Computed values

At the r2SCAN with HSE06 band edges level, substitutional C on the P site (C_P) in chalcopyrite MgGeP₂ shows an emission width at 300 K (electron capture at charge 0) of 0.33 eV.
At the r2SCAN with HSE06 band edges level, As vacancy in Be2SnSiAs4 (space group I-4) shows an emission width at 300 K (electron capture at charge +1) of 0.26 eV.
According to r2SCAN with HSE06 band edges, substitutional vanadium on the Sn site in LiNbO3-type SnMgO₃ has an emission width at 300 K (hole capture at charge 0) of 0.66 eV.
At the r2SCAN with HSE06 band edges level, substitutional S on the F site (S_F) in rhombohedral SmOF (remark: further charges may be stable) shows an emission width at 300 K (electron capture at charge 0) of 0.66 eV.
According to r2SCAN with HSE06 band edges, substitutional Zr on the Y site (Zr_Y) in Y₂OS₂ (space group P2₁/c) (reduced coordinates (0.08, 0.14, 0.32), position 4e) (remark: further charges may be stable) has an emission width at 300 K (hole capture at charge 0) of 0.44 eV.
At the r2SCAN with HSE06 band edges level, substitutional N on the O site (N_O) in LaSb₃O₉ (space group Cmcm) (8f site at (0, 0.16, 0.62)) shows an emission width at 300 K (hole capture at charge -1) of 0.64 eV.
According to r2SCAN with HSE06 band edges, a Te-site vacancy (V_Te) in Pr₂O₂Te (space group I4/mmm) (remark: further charges may be stable) has an emission width at 300 K (hole capture at charge +1) of 0.38 eV.
According to r2SCAN with HSE06 band edges, interstitial Li in orthorhombic YF3 (space group Pnma) (remark: further charges may be stable) has an emission width at 300 K (hole capture at charge 0) of 0.75 eV.
According to r2SCAN with HSE06 band edges, substitutional F on the O site (F_O) in LaSiBO₅ stillwellite (space group P3₁) (Wyckoff site 3a, x = 0.55, y = 0.4, z = 0.67) (remark: further charges may be stable) has an emission width at 300 K (hole capture at charge -1) of 0.86 eV.
At the r2SCAN with HSE06 band edges level, a Be-site vacancy (V_Be) in ordered BeSn₀.₅Ge₀.₅P₂ (space group I-4) (multiplicity 2, Wyckoff letter c, fractional position 0, 0.5, 0.25) (remark: further charges may be stable) shows an emission width at 300 K (electron capture at charge -1) of 0.25 eV.
At the r2SCAN with HSE06 band edges level, an In antisite on the Si site (In_Si) in InCuSiS₄ (space group I-4) (remark: further charges may be stable) shows an emission width at 300 K (electron capture at charge 0) of 0.28 eV.
At the r2SCAN with HSE06 band edges level, Ag on Cd's site in Ag2CdO4 (space group I41/a) shows an emission width at 300 K (electron capture at charge +1) of 0.28 eV.